Task: estimate the GGA-PBEsol result for the (110) facet of MgHfZrZn in P4mm, tetragonal (6.5 Å film).
Answer: density of states within about 0.2 eV of the Fermi level 1.107 states/eV per atom